PdCuP (space group F-43m) by DFT-PBEsol (remark: without LO-TO splitting) => highest phonon wavenumber at q = 0 (without LO–TO splitting) 287 cm^-1
VCa2O3 (space group Immm), +1.6% uniaxial strain along [010] by vdW-DF-cx => largest on-site spin moment 2.496 Bohr magnetons
Al4CuPtSc2 (space group Amm2) by DFT-HSE06 => DOS within ~0.2 eV of EF 0.221 states/eV per atom
Bi2CaS4 (space group Cmcm) by DFT-PBEsol => bulk modulus K 62 GPa
Sn2ZnCdO6 (space group R3) by HISS => lowest zone-center optical phonon frequency (negative if imaginary) 115.1 cm^-1
Ga2CuNaO4 (space group P-6m2) by WC => cell volume per atom 11.8 Å³ per atom
NiCoS2 (space group P-4m2), +0.5% uniaxial strain along [100] by mBEEF => calculated bandgap energy 0.00 eV
TaSi (space group I41md) by DFT-PBEsol => formation energy from the elements -0.18 eV atom⁻¹
Al4In2P3Sb3 (space group P3m1), -2% biaxial strain in the (11-20) plane by DFT-r2SCAN => ΔE vs. the undeformed cell 8.566 meV atom⁻¹, mean in-plane normal stress in the tension-positive convention -2.584 GPa
AlIn7N4P4 (space group P3m1) by DFT-PBEsol => bulk modulus K 89 GPa
Ti4InSnC2 (space group P-6m2), on the lattice of Ti4InAlC2 by AM05 => calculated bandgap energy 0.00 eV
Co3NiMn4 (space group Im-3m) by DFT (LDA) => cell volume per atom 10.8 Å³ per atom